DFT results

Within r2SCAN shifted to the HSE06 gap, Sr₂BeGe₂O₇ (P4̄2₁m) is found to have an onset of direct absorption at 1 per μm of 5.78 eV, a theoretical onset above band gap of 0.19 eV, an onset of direct absorption at 10 per μm of 6.49 eV, a direct absorption at 589 nm of 0.00 per μm and an efficiency of an ideal solar cell 0.5 μm thick by direct absorption of 0.0 %.
KCo₂ScCl₈ (C2/m) was studied in r2SCAN+U+rVV10 shifted to the HSE06 gap, where its onset of direct absorption at 1 per μm equals 4.30 eV, its theoretical onset above band gap equals 0.17 eV, its onset of direct absorption at 10 per μm equals 4.74 eV, its direct absorption at 589 nm equals 0.00 per μm and its efficiency of an ideal solar cell 0.5 μm thick by direct absorption equals 0.0 %.
Within r2SCAN+rVV10 shifted to the HSE06 gap, Ca2PbBr6 (C2/m) is found to have an onset of direct absorption at 1 per μm of 4.35 eV, a theoretical onset above band gap of 0.06 eV, an onset of direct absorption at 10 per μm of 4.98 eV, a direct absorption at 589 nm of 0.00 per μm and an efficiency of an ideal solar cell 0.5 μm thick by direct absorption of 0.0 %.
Within r2SCAN shifted to the HSE06 gap, Li₂Sr₂Al(PO₄)₃ (P2₁/c) is found to have an onset of direct absorption at 1 per μm of 8.19 eV, a theoretical onset above band gap of 0.77 eV, an onset of direct absorption at 10 per μm of 8.77 eV, a direct absorption at 589 nm of 0.00 per μm and an efficiency of an ideal solar cell 0.5 μm thick by direct absorption of 0.0 %.
LaHCl₂ (P6₃/mmc) was studied in r2SCAN+rVV10 shifted to the HSE06 gap, where its onset of direct absorption at 1 per μm equals 5.69 eV, its theoretical onset above band gap equals 0.00 eV, its onset of direct absorption at 10 per μm equals 5.71 eV, its direct absorption at 589 nm equals 0.00 per μm and its efficiency of an ideal solar cell 0.5 μm thick by direct absorption equals 0.0 %.
Within r2SCAN+U shifted to the HSE06 gap, GdNiB₅O₁₀ (P2₁/c) is found to have an onset of direct absorption at 1 per μm of 5.40 eV, a theoretical onset above band gap of 0.17 eV, an onset of direct absorption at 10 per μm of 6.36 eV, a direct absorption at 589 nm of 0.00 per μm and an efficiency of an ideal solar cell 0.5 μm thick by direct absorption of 0.0 %.
Within r2SCAN+U shifted to the HSE06 gap, CsNiAsO₄ (R3̄) is found to have an onset of direct absorption at 1 per μm of 5.31 eV, a theoretical onset above band gap of 0.54 eV, an onset of direct absorption at 10 per μm of 5.54 eV, a direct absorption at 589 nm of 0.00 per μm and an efficiency of an ideal solar cell 0.5 μm thick by direct absorption of 0.0 %.
C5H5N5O (P21/c) was studied in r2SCAN+rVV10 shifted to the HSE06 gap, where its onset of direct absorption at 1 per μm equals 4.35 eV, its theoretical onset above band gap equals 0.02 eV, its onset of direct absorption at 10 per μm equals 4.43 eV, its direct absorption at 589 nm equals 0.00 per μm and its efficiency of an ideal solar cell 0.5 μm thick by direct absorption equals 0.0 %.
Within r2SCAN+rVV10 shifted to the HSE06 gap, Mg5Al(OH)13·4H2O (P1) is found to have an onset of direct absorption at 1 per μm of 5.28 eV, a theoretical onset above band gap of 0.32 eV, an onset of direct absorption at 10 per μm of 8.20 eV, a direct absorption at 589 nm of 0.00 per μm and an efficiency of an ideal solar cell 0.5 μm thick by direct absorption of 0.0 %.
SrAg₂ZnF₆ (P2₁/c) was studied in r2SCAN shifted to the HSE06 gap, where its onset of direct absorption at 1 per μm equals 4.77 eV, its theoretical onset above band gap equals 0.86 eV, its onset of direct absorption at 10 per μm equals 6.84 eV, its direct absorption at 589 nm equals 0.00 per μm and its efficiency of an ideal solar cell 0.5 μm thick by direct absorption equals 0.0 %.
Within r2SCAN+rVV10 shifted to the HSE06 gap, PbInPuCl₆ (P3̄1c) is found to have an onset of direct absorption at 1 per μm of 3.32 eV, a theoretical onset above band gap of 0.24 eV, an onset of direct absorption at 10 per μm of 5.65 eV, a direct absorption at 589 nm of 0.00 per μm and an efficiency of an ideal solar cell 0.5 μm thick by direct absorption of 0.9 %.
CeH₂CP₂O₆ (C2/m) was studied in r2SCAN+U shifted to the HSE06 gap, where its onset of direct absorption at 1 per μm equals 3.08 eV, its theoretical onset above band gap equals 0.04 eV, its onset of direct absorption at 10 per μm equals 3.27 eV, its direct absorption at 589 nm equals 0.00 per μm and its efficiency of an ideal solar cell 0.5 μm thick by direct absorption equals 3.7 %.
LiBiTi₂O₆ (R3) was studied in r2SCAN shifted to the HSE06 gap + SOC, where its onset of direct absorption at 1 per μm equals 3.79 eV, its theoretical onset above band gap equals 0.00 eV, its onset of direct absorption at 10 per μm equals 4.04 eV, its direct absorption at 589 nm equals 0.00 per μm and its efficiency of an ideal solar cell 0.5 μm thick by direct absorption equals 0.3 %.
Within r2SCAN shifted to the HSE06 gap, RbZnRhF₆ (Imma) is found to have an onset of direct absorption at 1 per μm of 3.91 eV, a theoretical onset above band gap of 0.24 eV, an onset of direct absorption at 10 per μm of 4.28 eV, a direct absorption at 589 nm of 0.00 per μm and an efficiency of an ideal solar cell 0.5 μm thick by direct absorption of 0.1 %.
SrCaBiSbO6 (P222) was studied in r2SCAN shifted to the HSE06 gap + SOC, where its onset of direct absorption at 1 per μm equals 3.47 eV, its theoretical onset above band gap equals 0.64 eV, its onset of direct absorption at 10 per μm equals 3.73 eV, its direct absorption at 589 nm equals 0.00 per μm and its efficiency of an ideal solar cell 0.5 μm thick by direct absorption equals 1.1 %.
CaMgGe₂O₆ (C2/c) was studied in r2SCAN shifted to the HSE06 gap, where its onset of direct absorption at 1 per μm equals 5.37 eV, its theoretical onset above band gap equals 0.20 eV, its onset of direct absorption at 10 per μm equals 6.19 eV, its direct absorption at 589 nm equals 0.00 per μm and its efficiency of an ideal solar cell 0.5 μm thick by direct absorption equals 0.0 %.
Within r2SCAN shifted to the HSE06 gap, Li2CaPaF8 (I-4) is found to have an onset of direct absorption at 1 per μm of 4.02 eV, a theoretical onset above band gap of 0.65 eV, an onset of direct absorption at 10 per μm of 5.98 eV, a direct absorption at 589 nm of 0.00 per μm and an efficiency of an ideal solar cell 0.5 μm thick by direct absorption of 0.2 %.
Within r2SCAN shifted to the HSE06 gap, TlPaGeO₅ (C2/c) is found to have an onset of direct absorption at 1 per μm of 4.36 eV, a theoretical onset above band gap of 0.22 eV, an onset of direct absorption at 10 per μm of 5.43 eV, a direct absorption at 589 nm of 0.00 per μm and an efficiency of an ideal solar cell 0.5 μm thick by direct absorption of 0.0 %.
Within r2SCAN+U+rVV10 shifted to the HSE06 gap, KCdFeCl5 (C2/c) is found to have an onset of direct absorption at 1 per μm of 3.81 eV, a theoretical onset above band gap of 0.24 eV, an onset of direct absorption at 10 per μm of 5.22 eV, a direct absorption at 589 nm of 0.00 per μm and an efficiency of an ideal solar cell 0.5 μm thick by direct absorption of 0.3 %.
Co₃(N₂H₄)₂(N₃)₆ (P2₁/c) was studied in r2SCAN shifted to the HSE06 gap, where its onset of direct absorption at 1 per μm equals 3.64 eV, its theoretical onset above band gap equals 0.28 eV, its onset of direct absorption at 10 per μm equals 4.84 eV, its direct absorption at 589 nm equals 0.00 per μm and its efficiency of an ideal solar cell 0.5 μm thick by direct absorption equals 0.7 %.
Within r2SCAN shifted to the HSE06 gap, RbEr(SO₄)₂ (P3̄) (remark: 4f levels left out) is found to have an onset of direct absorption at 1 per μm of 8.06 eV, a theoretical onset above band gap of 0.39 eV, an onset of direct absorption at 10 per μm of 8.14 eV, a direct absorption at 589 nm of 0.00 per μm and an efficiency of an ideal solar cell 0.5 μm thick by direct absorption of 0.0 %.
Within r2SCAN+rVV10 shifted to the HSE06 gap, C2H8Cl3CuN (C2/c) is found to have an onset of direct absorption at 1 per μm of 3.01 eV, a theoretical onset above band gap of 0.13 eV, an onset of direct absorption at 10 per μm of 3.13 eV, a direct absorption at 589 nm of 0.00 per μm and an efficiency of an ideal solar cell 0.5 μm thick by direct absorption of 4.6 %.
Sr₂InGaO₅ (Cmc2₁) was studied in r2SCAN shifted to the HSE06 gap, where its onset of direct absorption at 1 per μm equals 4.04 eV, its theoretical onset above band gap equals 0.16 eV, its onset of direct absorption at 10 per μm equals 5.00 eV, its direct absorption at 589 nm equals 0.00 per μm and its efficiency of an ideal solar cell 0.5 μm thick by direct absorption equals 0.0 %.
Within r2SCAN shifted to the HSE06 gap + SOC, tetragonal CsPb2Cl5 (I4/mcm) is found to have an onset of direct absorption at 1 per μm of 4.19 eV, a theoretical onset above band gap of 0.16 eV, an onset of direct absorption at 10 per μm of 4.24 eV, a direct absorption at 589 nm of 0.00 per μm and an efficiency of an ideal solar cell 0.5 μm thick by direct absorption of 0.0 %.
K₂UI₅ (Pnma) was studied in r2SCAN+U shifted to the HSE06 gap, where its onset of direct absorption at 1 per μm equals 2.93 eV, its theoretical onset above band gap equals 0.06 eV, its onset of direct absorption at 10 per μm equals 3.43 eV, its direct absorption at 589 nm equals 0.00 per μm and its efficiency of an ideal solar cell 0.5 μm thick by direct absorption equals 4.9 %.
Na₂NHSO₃ (Pccn) was studied in r2SCAN shifted to the HSE06 gap, where its onset of direct absorption at 1 per μm equals 5.91 eV, its theoretical onset above band gap equals 0.35 eV, its onset of direct absorption at 10 per μm equals 8.35 eV, its direct absorption at 589 nm equals 0.00 per μm and its efficiency of an ideal solar cell 0.5 μm thick by direct absorption equals 0.0 %.
Bi₁₄O₂₀(SO₄) (Cm) was studied in r2SCAN shifted to the HSE06 gap + SOC, where its onset of direct absorption at 1 per μm equals 3.69 eV, its theoretical onset above band gap equals 0.12 eV, its onset of direct absorption at 10 per μm equals 3.95 eV, its direct absorption at 589 nm equals 0.00 per μm and its efficiency of an ideal solar cell 0.5 μm thick by direct absorption equals 0.6 %.
Within r2SCAN shifted to the HSE06 gap, Ba2HfTiO6 (P4mm) is found to have an onset of direct absorption at 1 per μm of 4.45 eV, a theoretical onset above band gap of 0.39 eV, an onset of direct absorption at 10 per μm of 4.91 eV, a direct absorption at 589 nm of 0.00 per μm and an efficiency of an ideal solar cell 0.5 μm thick by direct absorption of 0.0 %.
Within r2SCAN+rVV10 shifted to the HSE06 gap, C₁₁H₁₁Br₂N₂Sb (P2₁/m) is found to have an onset of direct absorption at 1 per μm of 2.93 eV, a theoretical onset above band gap of 0.12 eV, an onset of direct absorption at 10 per μm of 3.76 eV, a direct absorption at 589 nm of 0.00 per μm and an efficiency of an ideal solar cell 0.5 μm thick by direct absorption of 4.1 %.
UCl3·7H2O (P-1) was studied in r2SCAN+rVV10 shifted to the HSE06 gap, where its onset of direct absorption at 1 per μm equals 2.95 eV, its theoretical onset above band gap equals 0.16 eV, its onset of direct absorption at 10 per μm equals 7.56 eV, its direct absorption at 589 nm equals 0.00 per μm and its efficiency of an ideal solar cell 0.5 μm thick by direct absorption equals 3.4 %.
BaNiF₅ (P2₁2₁2₁) was studied in r2SCAN+U shifted to the HSE06 gap, where its onset of direct absorption at 1 per μm equals 3.27 eV, its theoretical onset above band gap equals 0.08 eV, its onset of direct absorption at 10 per μm equals 3.40 eV, its direct absorption at 589 nm equals 0.00 per μm and its efficiency of an ideal solar cell 0.5 μm thick by direct absorption equals 2.4 %.
Within r2SCAN shifted to the HSE06 gap, K₂SrP₄O₁₂ (I4̄) is found to have an onset of direct absorption at 1 per μm of 8.48 eV, a theoretical onset above band gap of 0.83 eV, an onset of direct absorption at 10 per μm of 9.37 eV, a direct absorption at 589 nm of 0.00 per μm and an efficiency of an ideal solar cell 0.5 μm thick by direct absorption of 0.0 %.